* Hf3Zr3N4O6 in Cm, Si substituting for N (site 4 of 4), 1 in 8: DFT (PBEsol) (remark: doubtful: it includes the strain energy of another functional's geometry) substitution energy E_sub 6.13 eV
* aluminum arsenide (AlAs), Zn_Al, 1 in 16: LAK (remark: doubtful: it includes the strain energy of another functional's geometry) substitution energy E_sub 1.35 eV
* C2 Si1 W1 in P6_3mc, Ga_Si, 1 in 8: DFT (PBE) substitution energy E_sub 1.05 eV
* ordered Ga0.5Al1.5BN3 in Cm, Zn_Al (site 3 of 3), 1 in 9: DFT (LDA) (remark: doubtful: it includes the strain energy of another functional's geometry) substitution energy E_sub 4.37 eV
* Bi2 Ge1 Te4 in R3m, Sb_Bi (site 2 of 2), 1 in 8: DFT (LDA) (remark: doubtful: it includes the strain energy of another functional's geometry) substitution energy E_sub 0.22 eV
* rutile-type zirconium dioxide, La_Zr, 1 in 8: r²SCAN+D3(BJ)-ATM substitution energy E_sub 3.69 eV
* Cd4 Hg2 S1 Se5 in P3m1, Bi_Se (site 2 of 5), 1 in 15: DFT (PBE) substitution energy E_sub 2.42 eV
* Nb1 S1 Te1 in P-6m2, N_S, 1 in 8: PBE+D3(BJ) substitution energy E_sub 1.84 eV
* Ag1 Cu1 Ga2 Se4 in I-4, Cd_Ag, 1 in 4: DFT (PBE) substitution energy E_sub 0.09 eV
* IrPtO4 in Cmmm, N substituting for O (next to 1 Ir and 2 Pt), 1 in 16: DFT (PBEsol) substitution energy E_sub 1.74 eV
* ordered Sc0.5In0.25Al0.25N in P2/m, Sr_Sc (site 1 of 2), under -0.5% of biaxial strain in the (001) plane (on the ordered crystal's own axes), 1 in 8: DFT (LDA) substitution energy E_sub 5.81 eV
* Ta3TiC4 in Pm-3m, P substituting for C (next to 6 Ta), 1 in 16: SevenNet-l3i5 (machine-learned potential) substitution energy E_sub 1.33 eV
* ordered Sn0.25Si0.75C in P-43m, Bi_Sn, 1 in 8: DFT (LDA) (remark: doubtful) substitution energy E_sub 2.90 eV
* As1 F1 Sr2 in P4/mmm, Se_As, under -3% of biaxial strain in the (001) plane (on the ordered crystal's own axes), 1 in 8: PET-OMat-S (machine-learned potential) substitution energy E_sub -0.84 eV
* alpha-GeTe in R3m, I substituting for Te, 1 in 16: DFT (PBEsol) substitution energy E_sub 0.42 eV
* Mo1 N3 Ta1 W1 in R3, Bi_W, under +0.75% of biaxial strain in the (0001) plane, 1 in 4: DFT (PBE) substitution energy E_sub 3.80 eV
* As1 Ga1 In3 N3 in Cm, C_N (site 2 of 3), under +1% of biaxial strain in the (11-20) plane (on the ordered crystal's own axes), 1 in 12: SevenNet-l3i5 (machine-learned potential) substitution energy E_sub 1.53 eV
* Pb1 Sn1 Te2 in P4/mmm, Sb_Te (next to 2 Pb and 4 Sn), 1 in 16: vdW-DF2 (remark: doubtful: it includes the strain energy of another functional's geometry) substitution energy E_sub 1.41 eV
* CZTSe (Cu2ZnSnSe4) in I-42m, Te_Se, 1 in 20: DFT (PBEsol) (remark: doubtful: it includes the strain energy of another functional's geometry) substitution energy E_sub 0.55 eV
* hexagonal nickel selenide, Co_Ni, 1 in 16: MACE-MPA-0 (machine-learned potential) substitution energy E_sub 0.18 eV
* zinc-blende mercury sulfide, Te_S, 1 in 16: DFT (PBE) (remark: doubtful: it includes the strain energy of another functional's geometry) substitution energy E_sub 0.16 eV
* boron nitride (BN) in P-6m2, Si_B (site 1 of 2), 1 in 18: PET-OMat-S (machine-learned potential) (remark: doubtful: it includes the strain energy of another functional's geometry) substitution energy E_sub 3.25 eV
* TaSi2 in P3112, Ni substituting for Si, 1 in 18: DFT (PBE) (remark: doubtful: it includes the strain energy of another functional's geometry) substitution energy E_sub 0.59 eV
* Ag1 Br1 Ga1 N1 in R3m, Ge_Ga, 1 in 7: DFT (PBEsol) substitution energy E_sub 1.27 eV
* InGaO3 in P1, Al substituting for Ga (4-fold site), 1 in 6: PET-OMat-S+D3(BJ) (machine-learned potential) substitution energy E_sub -2.56 eV
* CuZnO2 in P3m1, P substituting for O (next to 3 Cu and 1 Zn), 1 in 18: SevenNet-0 (machine-learned potential) substitution energy E_sub 1.64 eV
* HfTiCl8 in P2, Nb substituting for Ti, 1 in 4: PET-OMat-S+D3(BJ) (machine-learned potential) substitution energy E_sub 1.76 eV
* Ga2AlP2Sb in P3m1, S substituting for P (next to 1 Al and 3 Ga), 1 in 8: DFT (PBEsol) (remark: doubtful: it includes the strain energy of another functional's geometry) substitution energy E_sub 0.08 eV
* ordered Hf0.5Ti0.5C in Pmmn, Mn_Ti, 1 in 8: DFT (PBEsol) (remark: doubtful: it includes the strain energy of another functional's geometry) substitution energy E_sub 3.58 eV
* HfZrGe2O8 in I-4, Ga substituting for Ge (site 1 of 2), 1 in 4: DFT (PBE) substitution energy E_sub 1.46 eV
* As2 Ga3 In3 P4 in P3m1, S_As (next to 4 In), 1 in 6: SevenNet-l3i5 (machine-learned potential) substitution energy E_sub -0.71 eV
* Al2 Li1 Rh1 in Fm-3m, Si_Al, 1 in 16: vdW-DF-cx (remark: doubtful: it includes the strain energy of another functional's geometry) substitution energy E_sub 0.22 eV